r²SCAN+rVV10 gives the (-111) surface of C13H13AgN4O3S in P-1 (ending in half a plane of H over CH, from the bulk band edges) an ionization energy of 5.38 eV.

As measured, Mn2V2O7 (phase not stated) has an ionisation energy of 5.5 eV (film, n-type, undoped, UPS). hybrid DFT (HSE06) gives the (010) surface of beta-Mn2V2O7 in C2/m (ending in Mn over 2 O, from the bulk band edges) an ionization energy of 6.25 eV.

hybrid DFT (HSE06) predicts that the (001) surface of Cu2AuPS4 in I-42m (ending in half a plane of Cu over 2 S, from the bulk band edges) has an ionization energy of 5.22 eV.

r²SCAN+U gives the CaMoO3 (001) surface in P21/c (terminated by 2 O, with Ca beneath, from the bulk band edges) an ionization energy of 4.71 eV.